First-principles data

crystal; space group; system; functional; maximum dynamically screened moment of a d shell in the paramagnetic state [Bohr magnetons]; max. instantaneous d moment [Bohr magnetons]; quasi-particle mass in units of the bare band mass
Nb3Pd; Cmmm; (010) surface, 8.7 Å film; PBEsol+DMFT; 0.253; 1.812; 1.152
YRh2GaSi; P4/nmm; -; PBEsol+DMFT; 0.031; 1.175; 1.038